[CCSD(T)//ωB97X-D3(BJ)] gas-phase dissociation SiPh(OMe) → SiPh + OCH3 (remark: not checked against measurements): bond dissociation energy at 0 K = 4.73 eV
[ωB97M-V//ωB97X-D3(BJ)] gas-phase dissociation WF5(NHMe) → WF5 + NHMe (remark: not checked against measurements): bond dissociation energy at 0 K = 3.13 eV
[r2SCAN-D4//ωB97X-D3(BJ)] dissociation of SbH2Cl into SbH2 and Cl in the gas phase (remark: not checked against measurements): bond dissociation energy at 0 K = 3.20 eV
[ωB97M-V//ωB97X-D3(BJ)] dissociation of IrO2Cl into IrO2 and Cl in the gas phase (remark: not checked against measurements): bond dissociation energy at 0 K = 3.33 eV
[r2SCAN-D4//ωB97X-D3(BJ)] dissociation of PtBr4 into PtBr3 and Br in the gas phase (remark: not checked against measurements; a ground state's spin is unsure): bond dissociation energy at 0 K = 1.92 eV
[ωB97M-V//ωB97X-D3(BJ)] dissociation of ZrCl2Br into ZrCl2 and Br in the gas phase (remark: not checked against measurements): bond dissociation energy at 0 K = 4.52 eV
[PBE0-D3(BJ)//ωB97X-D3(BJ)] the gas-phase dissociation SbOBr2 → SbOBr + Br (remark: not checked against measurements): bond dissociation energy at 0 K = 1.40 eV
[CCSD(T)//ωB97X-D3(BJ)] dissociation of TiCl(NH2)2 into Ti(NH2)2 and Cl in the gas phase (remark: not checked against measurements): bond dissociation energy at 0 K = 5.15 eV